## NSc$_2$, thin (001)-oriented layer, thickness ≈ 7 Å, Ti substituted for the outermost Sc
PBEsol+SOC results
DOS within ~0.2 eV of E$_F$: 1.058 states/eV per atom
maximum local spin moment: 0.368 μ_B
largest absolute orbital contribution to an atom's magnetic moment: 0.005 μ_B

## hexagonal AgPd (space group P$\bar{6}$m2), (11$\bar{2}$0) slab, 7.0 Å thick film
DFT (PBEsol) results
DOS within ~0.2 eV of E$_F$: 0.589 states/eV per atom

## Y3N2 (space group R-3m), (11-20) surface, 6.9 Å film
DFT (r2SCAN) results
DOS within ~0.2 eV of E$_F$: 0.687 states/eV per atom

## RhNiP (space group P4/nmm), (100) surface, 3.5 Å film
DFT (PBEsol) results
DOS within ~0.2 eV of E$_F$: 0.466 states/eV per atom

## rhombohedral MgOSc$_2$ (space group R3m), (11$\bar{2}$0) slab, 9.6 Å thick film
DFT (PBEsol) results
DOS within ~0.2 eV of E$_F$: 0.944 states/eV per atom

## MgSc4Ag, (101) film, about 13 Å thick
hybrid DFT (HSE06) results
DOS within ~0.2 eV of E$_F$: 1.013 states/eV per atom

## Sc4Ge2O (space group I4/mmm), (100) surface, 6.2 Å film
DFT-LDA results
DOS within ~0.2 eV of E$_F$: 1.213 states/eV per atom

## Sb5Se8 (space group F-43m), (001) surface, 11.7 Å film
TM results
DOS within ~0.2 eV of E$_F$: 0.312 states/eV per atom